Q: What does r²SCAN give for tetragonal K2RbFrOI2 (I4mm) (remark: doubtful: two programs disagree under PBEsol)?
A: The average first-shell bond length around the Fr site is 2.844 Å.